According to TASK, Ba2CaMoO6 (Fm-3m) (remark: doubtful) has a directional harmonic mean hole mass ⟨1/m$_{h}$*⟩⁻¹ of 1.846 m0.

According to r²SCAN, a Se dopant on a Bi site (site 2 of 2) in Bi$_{2}$Pt$_{2}$ScY (#115) (1 out of 8) has a unit cell dimension a of 4.659 angstrom, a c-axis length of 6.554 angstrom, a mean dopant-site bond length (CN = 4) of 2.800 angstrom and a change in average atomic volume of -0.976 %.

At the PBE level, B substituting for C in rock-salt NbC (Fm-3m) (1 in 16) shows a N(E) within ~0.4 eV of E$_{F}$ of 0.368 states/eV per atom.

At the PBE level, the (11$\bar{2}$0) face of MoCrCN (#156) (5.6 Å thick) (remark: doubtful) shows an average nearest-neighbor distance of 1.948 angstrom, a z$_{max}$ − z$_{min}$ of the slab's atomic positions of 4.098 angstrom and a min. internuclear distance of 1.855 angstrom.

According to BLYP, the (10-10) surface of CoAg (R-3m) (3.9 Å film) (remark: doubtful: it includes the strain energy of another functional's geometry) has a surface formation energy of 0.81 J/m2.

At the PBE0@PBE level, a freestanding sheet of Sb$_{2}$Se$_{2}$Te (#160) (1-layer-thick film) (remark: doubtful) shows an ionization potential (IP) of 5.97 eV.

According to PET-OMAD-S (machine-learned potential), the (100) face of ordered Ba$_{0.5}$Sr$_{0.5}$Si$_{2}$ (#119) (6.7 Å thick) has a surface formation energy of 0.77 J/m2.

According to SevenNet-l3i5+D3(BJ) (machine-learned potential), ordered In$_{0.5}$Al$_{0.5}$As$_{0.375}$P$_{0.125}$Sb$_{0.5}$ (#160) has an elastic stiffness c44 of 17.79 GPa, a maximum phonon frequency at Γ (simulation cell) of 413.7 cm⁻¹ and an E$_{mix}$ (ref. InAlAsSb and InAlPSb, both R3m) of -3.643 meV atom⁻¹.